Calculated properties

optB88-vdW//rev-vdW-DF2 predicts that C2H6 adsorbed on the Al/Sc-terminated Al3Sc(111) surface (remark: the same calculation in rev-vdW-DF2 missed its lab check on binding energies) has an adsorption Gibbs free energy ΔG_ads(T, p) at T = 200 °C and p = 10 Pa, harmonic approximation of 0.66 eV, an adsorption Gibbs free energy ΔG_ads(T, p) at T = 300 °C and p = 10 Pa, harmonic approximation of 0.86 eV and an adsorption Gibbs free energy ΔG_ads(T, p) at T = 400 °C and p = 10 Pa, harmonic approximation of 1.05 eV. optB88-vdW//rev-vdW-DF2 predicts that the SiF2/Ru(0001) adsorption system (remark: the same calculation in rev-vdW-DF2 missed its lab check on binding energies) has an adsorption Gibbs free energy ΔG_ads(T, p) at T = 200 °C and p = 10 Pa, harmonic approximation of -1.43 eV, an adsorption Gibbs free energy ΔG_ads(T, p) at T = 300 °C and p = 10 Pa, harmonic approximation of -1.18 eV and an adsorption Gibbs free energy ΔG_ads(T, p) at T = 400 °C and p = 10 Pa, harmonic approximation of -0.94 eV. r²SCAN+rVV10//rev-vdW-DF2 predicts that adsorbed SiBrCl3 on Si-terminated tetragonal WSi2(112) (remark: the same calculation in rev-vdW-DF2 missed its lab check on binding energies) has an adsorption Gibbs free energy ΔG_ads(T, p) at T = 200 °C and p = 10 Pa, harmonic approximation of 0.80 eV, an adsorption Gibbs free energy ΔG_ads(T, p) at T = 300 °C and p = 10 Pa, harmonic approximation of 1.04 eV and an adsorption Gibbs free energy ΔG_ads(T, p) at T = 400 °C and p = 10 Pa, harmonic approximation of 1.29 eV. RPBE//rev-vdW-DF2 gives the MoOF3/Mo(321) adsorption system (remark: the same calculation in rev-vdW-DF2 missed its lab check on binding energies) an adsorption Gibbs free energy ΔG_ads(T, p) at T = 200 °C and p = 10 Pa, harmonic approximation of -1.97 eV, an adsorption Gibbs free energy ΔG_ads(T, p) at T = 300 °C and p = 10 Pa, harmonic approximation of -1.65 eV and an adsorption Gibbs free energy ΔG_ads(T, p) at T = 400 °C and p = 10 Pa, harmonic approximation of -1.33 eV. rev-vdW-DF2 predicts that CH3OH adsorbed on the Co/Si-terminated CoSi2(110) surface (remark: this method missed its lab check on binding energies) has an adsorption Gibbs free energy ΔG_ads(T, p) at T = 200 °C and p = 10 Pa, harmonic approximation of 0.53 eV, an adsorption Gibbs free energy ΔG_ads(T, p) at T = 300 °C and p = 10 Pa, harmonic approximation of 0.77 eV and an adsorption Gibbs free energy ΔG_ads(T, p) at T = 400 °C and p = 10 Pa, harmonic approximation of 1.00 eV. rev-vdW-DF2 predicts that H2 adsorbed on Si-terminated Mo3Si(110) (remark: this method missed its lab check on binding energies) has an adsorption Gibbs free energy ΔG_ads(T, p) at T = 200 °C and p = 10 Pa, harmonic approximation of 0.65 eV, an adsorption Gibbs free energy ΔG_ads(T, p) at T = 300 °C and p = 10 Pa, harmonic approximation of 0.85 eV and an adsorption Gibbs free energy ΔG_ads(T, p) at T = 400 °C and p = 10 Pa, harmonic approximation of 1.05 eV. rev-vdW-DF2 predicts that the O3/Ir(111) adsorption system (remark: this method missed its lab check on binding energies; some starts fell apart, so it may be short-lived) has an adsorption Gibbs free energy ΔG_ads(T, p) at T = 200 °C and p = 10 Pa, harmonic approximation of -1.45 eV, an adsorption Gibbs free energy ΔG_ads(T, p) at T = 300 °C and p = 10 Pa, harmonic approximation of -1.21 eV and an adsorption Gibbs free energy ΔG_ads(T, p) at T = 400 °C and p = 10 Pa, harmonic approximation of -0.96 eV. rev-vdW-DF2 gives C2H4 adsorbed on Si-terminated tetragonal MoSi2(112) (remark: this method missed its lab check on binding energies) an adsorption Gibbs free energy ΔG_ads(T, p) at T = 200 °C and p = 10 Pa, harmonic approximation of -0.04 eV, an adsorption Gibbs free energy ΔG_ads(T, p) at T = 300 °C and p = 10 Pa, harmonic approximation of 0.22 eV and an adsorption Gibbs free energy ΔG_ads(T, p) at T = 400 °C and p = 10 Pa, harmonic approximation of 0.47 eV. optB88-vdW//rev-vdW-DF2 predicts that Al(CH3CH(CH2)CH3)2Cp adsorbed on Al-terminated Al3Ti(110) (remark: the same calculation in rev-vdW-DF2 missed its lab check on binding energies) has an adsorption Gibbs free energy ΔG_ads(T, p) at T = 200 °C and p = 10 Pa, harmonic approximation of 0.45 eV, an adsorption Gibbs free energy ΔG_ads(T, p) at T = 300 °C and p = 10 Pa, harmonic approximation of 0.74 eV and an adsorption Gibbs free energy ΔG_ads(T, p) at T = 400 °C and p = 10 Pa, harmonic approximation of 1.03 eV. r²SCAN+rVV10//rev-vdW-DF2 predicts that CH2NH on Mo/N-terminated β-Mo2N(001) (remark: the same calculation in rev-vdW-DF2 missed its lab check on binding energies) has an adsorption Gibbs free energy ΔG_ads(T, p) at T = 200 °C and p = 10 Pa, harmonic approximation of -1.41 eV, an adsorption Gibbs free energy ΔG_ads(T, p) at T = 300 °C and p = 10 Pa, harmonic approximation of -1.13 eV and an adsorption Gibbs free energy ΔG_ads(T, p) at T = 400 °C and p = 10 Pa, harmonic approximation of -0.86 eV. optB88-vdW//rev-vdW-DF2 gives the SiCl2(CH3)2/W(110) adsorption system (remark: the same calculation in rev-vdW-DF2 missed its lab check on binding energies) an adsorption Gibbs free energy ΔG_ads(T, p) at T = 200 °C and p = 10 Pa, harmonic approximation of 0.48 eV, an adsorption Gibbs free energy ΔG_ads(T, p) at T = 300 °C and p = 10 Pa, harmonic approximation of 0.73 eV and an adsorption Gibbs free energy ΔG_ads(T, p) at T = 400 °C and p = 10 Pa, harmonic approximation of 0.97 eV. r²SCAN+rVV10//rev-vdW-DF2 predicts that the CHCOH/Ni(111) adsorption system (remark: the same calculation in rev-vdW-DF2 missed its lab check on binding energies) has an adsorption Gibbs free energy ΔG_ads(T, p) at T = 200 °C and p = 10 Pa, harmonic approximation of -2.09 eV, an adsorption Gibbs free energy ΔG_ads(T, p) at T = 300 °C and p = 10 Pa, harmonic approximation of -1.82 eV and an adsorption Gibbs free energy ΔG_ads(T, p) at T = 400 °C and p = 10 Pa, harmonic approximation of -1.54 eV.